Compound & Symmetry & Theory & Result \\
\hline
C$_6$H$_5$N$_2$NaO$_6$ & C2, monoclinic & r²SCAN+rVV10 & E above hull 485 meV/atom; crystal binding energy relative to isolated atoms 4.75 eV/atom; crystallographic density D$_x$ 1.92 g cm⁻³ \\
Cs$_2$ZnSn & Cmcm, orthorhombic & r2SCAN & electron effective mass along a 0.53 m0; electron effective mass along the b axis 0.65 m0; electron m* (∥ c) 1.5 m0 \\